Simulation summary

Ca<sub>2</sub>O<sub>10</sub>Si<sub>2</sub>SnTi (P-1), point defect V<sub>Sn</sub>, in the growth that favours it most by r2SCAN with HSE06 band edges => E<sub>form</sub> at the VBM (q = +4) 1.33 eV, E<sub>form</sub> at the VBM (q = +3) 1.94 eV, E<sub>form</sub> at the VBM (q = +2) 3.18 eV, E<sub>form</sub> at the VBM (q = +1) 4.58 eV, E<sub>form</sub> at the VBM (q = -1) 8.71 eV, E<sub>form</sub> at the VBM (q = -3) 13.87 eV
AlCuSeTe (Cc), point defect H<sub>i</sub>, in the growth that favours it most by r2SCAN with HSE06 band edges (remark: further charges may be stable) => E<sub>form</sub> at the VBM (q = +1) 1.22 eV, E<sub>form</sub> at the VBM (q = 0) 1.95 eV, E<sub>form</sub> at the VBM (q = -1) 2.63 eV